First-principles data

Compound	Symmetry	Case	Functional	Frequency of the lowest Γ-point optical mode (negative values denote imaginary frequencies) [cm⁻¹]
CdZn2O3	P6_3mc	[0001] axis strained uniaxially by +0.8%	r2SCAN meta-GGA	28.13